Simulation summary

Within r²SCAN, Sr2InTaO6 (I4/m, #87) (remark: has imaginary modes; without LO-TO splitting) is found to have a top zone-centre optical mode of 830 cm-1.
rhombohedral K2Sn2O3 was studied in r²SCAN (remark: has imaginary modes), where its high-frequency dielectric constant equals 4.63, its RI equals 2.15, its n_max − n_min equals 0.208, its normal-incidence reflectivity from ε_∞ equals 0.133, its electronic polarizability α_e equals 19.5 Å³ per formula unit and its frequency of the highest polar LO mode equals 756 cm-1.
CB electrons in InSe3 (P1, #1) was studied in r²SCAN with spin–orbit coupling (remark: The undoped crystal's own electrons and holes change the coefficient by 10 μV/K or more up to 10¹⁸ per cm³ at 900 K, and the second set's often at heavier doping and lower temperature too. Those values hang on the gap, and on giving electrons and holes the same relaxation time. r2SCAN usually makes a gap too narrow. HSE06 gives these bands a gap of 1.40 eV), where its S (900 K, doping 1e+18 cm⁻³) equals -468 uV/K, its S (900 K, doping 1e+19 cm⁻³) equals -423 uV/K, its S (900 K, doping 1e+20 cm⁻³) equals -235 uV/K and its S (900 K, doping 1e+21 cm⁻³) equals -73 uV/K.
PtSeS (P3m1, #156) (temp. 300 K) was studied in r²SCAN+rVV10, where its median speed of the phonons responsible for heat conduction along the hardest heat-flow direction equals 0.83 km/s and its median heat-carrier lifetime in the least thermally conductive direction equals 57 ps.
Within r²SCAN+rVV10 and r²SCAN, AuAsTe (Pca2_1, #29) is found to have an elastic stiffness constant C11 of 29.9 GPa, an elastic stiffness constant C12 of 20.6 GPa, an elastic stiffness constant C13 of 30.5 GPa, an elastic stiffness constant C22 of 149 GPa, an elastic stiffness constant C23 of 24.3 GPa and an elastic stiffness constant C33 of 121 GPa.
Within r²SCAN, B-type aluminum metaphosphate (P2_1/c, #14) is found to have a shortest P–O distance of 1.48 Å and a shortest Al–O distance of 1.86 Å.
Mg2ZnS3 (Cc) was studied in r²SCAN, where its constant-volume specific heat capacity at 298 K equals 0.629 J g⁻¹ K⁻¹.
Holes in KScO2 (R-3m) was studied in HSE06 with spin–orbit coupling, where its peak relaxation-time-normalized power factor at 300 K equals 24 ×10¹⁰ W/(m K² s), its peak relaxation-time-normalized power factor at 600 K equals 52 ×10¹⁰ W/(m K² s) and its peak relaxation-time-normalized power factor at 900 K equals 67 ×10¹⁰ W/(m K² s).
Within r²SCAN, MnFeSi (P-62m, #189) is found to have an ω_max of 434 cm-1, a mean vibrational frequency of 250 cm-1, a θ_D (from mean phonon frequency) of 479 K, a maximum phonon gap of 41 cm-1, a zero-point energy (ZPE) of 46.4 meV per atom and a constant-volume specific heat capacity at 298 K of 0.472 J g⁻¹ K⁻¹.
LuTa3O9 (Pnma, #62) was studied in r²SCAN, where its mean Lu on-site force constant equals 180 N/m, its mean Ta on-site force constant equals 506 N/m and its mean O on-site force constant equals 246 N/m.
Within r²SCAN, BaGa2O4 (Ama2) (at 300 K) is found to have a grain-interior phonon thermal conductivity parallel to a at 100 nm grain size of 1.3 W/m·K, a grain-interior phonon thermal conductivity parallel to b at 100 nm grain size of 1.1 W/m·K and a lattice thermal conductivity along the c axis within a single 100 nm grain of 0.97 W/m·K.
Within r²SCAN with spin–orbit coupling, p-type conduction in La3TiAs5 (P6_3/mcm, #193) (remark: The undoped crystal's own electrons and holes change the coefficient by 10 μV/K or more up to 10²¹ per cm³ at 300 K, up to 10²¹ at 600 K and up to 10²¹ at 900 K, and the second set's often at heavier doping and lower temperature too. Those values hang on the overlap, and on giving electrons and holes the same relaxation time. r2SCAN can close a real gap. HSE06 gives these bands no gap) is found to have a S (600 K, doping 1e+18 cm⁻³) of 22 uV/K, a S (600 K, doping 1e+19 cm⁻³) of 22 uV/K, a S (600 K, doping 1e+20 cm⁻³) of 22 uV/K and a S (600 K, doping 1e+21 cm⁻³) of 16 uV/K.
Within r²SCAN+U, MnP4O11 (P21/c) is found to have a ΔH_f of -2.35 eV/atom.
Within r²SCAN, ScNi3Ga2 (P6_3/mmc, #194) is found to have a ΔH_f of -0.56 eV/atom.
Within r²SCAN+U, cubic Cr3B7O13I boracite (remark: without LO-TO splitting) is found to have a top zone-centre optical mode of 1224 cm-1.
PZT 75/25 (Pb4Zr3TiO12) (Cm, #8) was studied in r²SCAN, where its powder SHG coefficient equals 5.52 pm/V, its maximum second-order NLO coefficient d for co-polarized fundamental and SH waves equals 8.90 pm/V and its Miller's ratio equals 0.056 pm/V.
lithium iron arsenide (LiFeAs) (P4/nmm, #129) was studied in r²SCAN, where its percentage lattice strain Δa/a at 1% volume dilatation equals 0.33 and its percentage change in lattice constant c for a volume change of 1% equals 0.34.
Within HSE06 with spin–orbit coupling, Bi2Se3 (P21/m) is found to have a Seebeck coefficient α (undoped, direction of maximum σ, T = 600 K) of -357 uV/K, a Seebeck coefficient α (undoped, direction of maximum σ, T = 900 K) of -262 uV/K, a S (undoped, second-best conducting axis, 600 K) of -179 uV/K, a S (undoped, second-best conducting axis, 900 K) of -25 uV/K, a S (undoped, third-best conducting axis, 600 K) of -363 uV/K and a S (undoped, third-best conducting axis, 900 K) of -205 uV/K.
Within r²SCAN with spin–orbit coupling, Sb2AsSe2 (C2/m, #12) (remark: The undoped crystal's own electrons and holes change the coefficient by 10 μV/K or more up to 10¹⁹ per cm³ at 300 K, up to 10¹⁹ at 600 K and up to 10²⁰ at 900 K, and the second set's often at heavier doping and lower temperature too. Those values, of which some even have their sign reversed, hang on the gap, and on giving electrons and holes the same relaxation time. r2SCAN usually makes a gap too narrow. HSE06 gives these bands a gap of 0.29 eV) is found to have an intrinsic carrier density at 300 K of 8.5e+17 per cm³, an intrinsic carrier density at 600 K of 7.1e+18 per cm³ and an intrinsic carrier density at 900 K of 2.1e+19 per cm³.
Within r²SCAN+U, AlCrF5 (Immm, #71) (remark: has imaginary modes) is found to have a frequency of the most unstable phonon mode of -141 cm-1, an ω_max of 791 cm-1 and a highest longitudinal-optic mode frequency at the Brillouin zone centre of 791 cm-1.
Within r²SCAN, ErB2C2 (P4/mbm, #127) is found to have an ω_max of 1362 cm-1, a mean vibrational frequency of 588 cm-1, a θ_D (from mean phonon frequency) of 1128 K, a maximum phonon gap of 122 cm-1, a zero-point energy (ZPE) of 109.4 meV per atom and a constant-volume specific heat capacity at 298 K of 0.333 J g⁻¹ K⁻¹.
Within HSE, ZnGaAlS4 (I-4) is found to have a high-frequency dielectric constant of 4.93, a RI of 2.22, a n_max − n_min of 0.023, a normal-incidence reflectivity from ε_∞ of 0.144 and an electronic polarizability α_e of 19.8 Å³ per formula unit.
Within HSE, Ba2Bi2O2S3 (C2/m, #12) is found to have a high-frequency dielectric constant of 6.71, a RI of 2.59, a n_max − n_min of 0.794, a normal-incidence reflectivity from ε_∞ of 0.196 and an electronic polarizability α_e of 34.4 Å³ per formula unit.
Cd3BeS4 (P-43m, #215) was studied in r²SCAN, where its powder SHG coefficient equals 8.92 pm/V, its maximum second-order NLO coefficient d for co-polarized fundamental and SH waves equals 12.2 pm/V, its RI equals 2.329 and its Miller's ratio equals 0.103 pm/V.
Within HSE, MnInAlTe4 (I-4, #82) is found to have a high-frequency dielectric constant of 7.17, a RI of 2.68, a n_max − n_min of 0.020, a normal-incidence reflectivity from ε_∞ of 0.208 and an electronic polarizability α_e of 37.3 Å³ per formula unit.
P-type conduction in BaPt4As6 (C2/c, #15) was studied in HSE06 with spin–orbit coupling, where its peak relaxation-time-normalized power factor at 300 K equals 13 ×10¹⁰ W/(m K² s), its peak relaxation-time-normalized power factor at 600 K equals 31 ×10¹⁰ W/(m K² s) and its peak relaxation-time-normalized power factor at 900 K equals 43 ×10¹⁰ W/(m K² s).
Within HSE06 with spin–orbit coupling, p-type conduction in scheelite-type barium tungstate (I4_1/a, #88) is found to have a S (900 K, doping 1e+18 cm⁻³) of 864 uV/K, a S (900 K, doping 1e+19 cm⁻³) of 666 uV/K, a S (900 K, doping 1e+20 cm⁻³) of 468 uV/K and a S (900 K, doping 1e+21 cm⁻³) of 270 uV/K.
L-antimony(III) oxyfluoride (Pnma, #62) was studied in r²SCAN+rVV10, where its ω_max equals 685 cm-1, its highest longitudinal-optic mode frequency at the Brillouin zone centre equals 664 cm-1, its mean vibrational frequency equals 281 cm-1, its θ_D (from mean phonon frequency) equals 540 K, its maximum phonon gap equals 8 cm-1 and its zero-point energy (ZPE) equals 52.3 meV per atom.
lanthanum selenite (La2(SeO3)3) (Pnma, #62) was studied in HSE, where its high-frequency dielectric constant equals 3.39, its RI equals 1.84, its n_max − n_min equals 0.042, its normal-incidence reflectivity from ε_∞ equals 0.088 and its electronic polarizability α_e equals 22.8 Å³ per formula unit.
Within r²SCAN, L21 Fe2VGa is found to have an average phonon frequency of the Fe atoms of 220 cm-1, an average phonon frequency of the V atoms of 227 cm-1 and an average phonon frequency of the Ga atoms of 194 cm-1.
Within r²SCAN+U and HSE06, samarium chromate(V) (SmCrO4) (I4_122, #98) is found to have a maximum thickness-shear electromechanical coupling coefficient k² of 0.2 %, a max. e31,f (clamped film) of 0.16 C/m2 and a highest piezoelectric harvester figure of merit of 0.28 GPa.
silver pyrosulfate (Ag2S2O7) (P-1, #2) was studied in HSE, where its high-frequency dielectric constant equals 2.87, its RI equals 1.70, its n_max − n_min equals 0.036, its normal-incidence reflectivity from ε_∞ equals 0.067 and its electronic polarizability α_e equals 13.1 Å³ per formula unit.